{"formula": "Ag1 Se2 Te1 Y4", "sg": "P2/m, monoclinic", "xc": "r2SCAN+rVV10", "zz component of the Ag electric-field-gradient tensor in its principal axis system [×10²¹ V/m²]": -9.02, "EFG asymmetry (Ag)": 0.34, "zz component of the Te electric-field-gradient tensor in its principal axis system [×10²¹ V/m²]": 4.58, "EFG asymmetry (Te)": 0.19}
{"formula": "C1 Ge2 Mn4 N1", "sg": "P-3m1, trigonal", "xc": "r2SCAN meta-GGA", "zz component of the Ge electric-field-gradient tensor in its principal axis system [×10²¹ V/m²]": -15.9, "EFG asymmetry (Ge)": 0.29, "size of the Ge NMR quadrupolar coupling C_Q [MHz]": 75.4, "Ge NQR frequency ν_NQR (highest line) [MHz]": 12.5, "zz component of the C electric-field-gradient tensor in its principal axis system [×10²¹ V/m²]": -0.34, "EFG asymmetry (C)": 0.02}
{"formula": "LaRhAgGa2", "sg": "P4/nmm", "xc": "r2SCAN meta-GGA", "zz component of the La electric-field-gradient tensor in its principal axis system [×10²¹ V/m²]": -3.31, "EFG asymmetry (La)": 0.00, "size of the La NMR quadrupolar coupling C_Q [MHz]": 16.5, "La NQR frequency ν_NQR (highest line) [MHz]": 3.54, "zz component of the Rh electric-field-gradient tensor in its principal axis system [×10²¹ V/m²]": 5.05, "EFG asymmetry (Rh)": 0.00}
{"formula": "F1 O7 Ta3", "sg": "Cmmm, orthorhombic", "xc": "r2SCAN meta-GGA", "zz component of the F electric-field-gradient tensor in its principal axis system [×10²¹ V/m²]": 14.1, "EFG asymmetry (F)": 0.08}
{"formula": "Ca4 Pd5 Zr1", "sg": "P4/mmm, tetragonal", "xc": "r2SCAN meta-GGA", "zz component of the Zr electric-field-gradient tensor in its principal axis system [×10²¹ V/m²]": 5.49, "EFG asymmetry (Zr)": 0.00, "size of the Zr NMR quadrupolar coupling C_Q [MHz]": 23.3, "Zr NQR frequency ν_NQR (highest line) [MHz]": 7.00}
{"formula": "Ca2 K3 O6 Pd1", "sg": "C2/m, monoclinic", "xc": "r2SCAN meta-GGA", "zz component of the Ca electric-field-gradient tensor in its principal axis system [×10²¹ V/m²]": 3.44, "EFG asymmetry (Ca)": 0.02, "size of the Ca NMR quadrupolar coupling C_Q [MHz]": 3.40, "Ca NQR frequency ν_NQR (highest line) [MHz]": 0.728}
{"formula": "Ag1 Cs1 Lu1 Te3", "sg": "Cmcm, orthorhombic", "xc": "r2SCAN+rVV10", "zz component of the Lu electric-field-gradient tensor in its principal axis system [×10²¹ V/m²]": 9.13, "EFG asymmetry (Lu)": 0.93, "size of the Lu NMR quadrupolar coupling C_Q [MHz]": 770, "Lu NQR frequency ν_NQR (highest line) [MHz]": 150}
{"formula": "CaIrZnGe2", "sg": "I-4m2", "xc": "r2SCAN meta-GGA", "zz component of the Ca electric-field-gradient tensor in its principal axis system [×10²¹ V/m²]": -0.64, "EFG asymmetry (Ca)": 0.00, "size of the Ca NMR quadrupolar coupling C_Q [MHz]": 0.633, "Ca NQR frequency ν_NQR (highest line) [MHz]": 0.136, "zz component of the Zn electric-field-gradient tensor in its principal axis system [×10²¹ V/m²]": 1.39, "EFG asymmetry (Zn)": 0.00}
{"formula": "CsK2CuS2", "sg": "Pnnm", "xc": "r2SCAN+rVV10", "zz component of the Cs electric-field-gradient tensor in its principal axis system [×10²¹ V/m²]": 5.46, "EFG asymmetry (Cs)": 0.00, "size of the Cs NMR quadrupolar coupling C_Q [MHz]": 0.453, "Cs NQR frequency ν_NQR (highest line) [MHz]": 0.097, "zz component of the K electric-field-gradient tensor in its principal axis system [×10²¹ V/m²]": -1.03, "EFG asymmetry (K)": 0.38}
{"formula": "Au3 Zn1 Zr1", "sg": "C2/m, monoclinic", "xc": "r2SCAN meta-GGA", "zz component of the Zr electric-field-gradient tensor in its principal axis system [×10²¹ V/m²]": -3.00, "EFG asymmetry (Zr)": 0.09, "size of the Zr NMR quadrupolar coupling C_Q [MHz]": 12.7, "Zr NQR frequency ν_NQR (highest line) [MHz]": 3.82, "zz component of the Zn electric-field-gradient tensor in its principal axis system [×10²¹ V/m²]": -2.03, "EFG asymmetry (Zn)": 0.80}
{"formula": "MnPaSe3", "sg": "Cmcm", "xc": "r2SCAN meta-GGA", "zz component of the Mn electric-field-gradient tensor in its principal axis system [×10²¹ V/m²]": -3.79, "EFG asymmetry (Mn)": 0.01, "size of the Mn NMR quadrupolar coupling C_Q [MHz]": 30.2, "Mn NQR frequency ν_NQR (highest line) [MHz]": 9.06}
{"formula": "Na1 O8 Sb5", "sg": "P-1, triclinic", "xc": "r2SCAN meta-GGA", "zz component of the Na electric-field-gradient tensor in its principal axis system [×10²¹ V/m²]": 0.86, "EFG asymmetry (Na)": 0.56, "size of the Na NMR quadrupolar coupling C_Q [MHz]": 2.16, "Na NQR frequency ν_NQR (highest line) [MHz]": 1.13}